Simulation summary

Calculations on Rb5LiSbAs (R3m) (fixed K5LiSbAs cell) with HSE06 yield a calculated minimum vertical band gap of 1.581 eV and a harmonic mean of the directional hole effective masses of 1.152 mₑ.
With r2SCAN, we obtain for C2H12B2N2 (P2_1/c) (remark: doubtful) an average electron effective mass of 1.26 mₑ.